First-principles data

Task: estimate the the mean of r2SCAN and BEEF-vdW result for chemisorbed oxygen on Co(0001) (remark: may be unconverged).
Answer: change in work function at a coverage of 1/4 monolayer 0.69 eV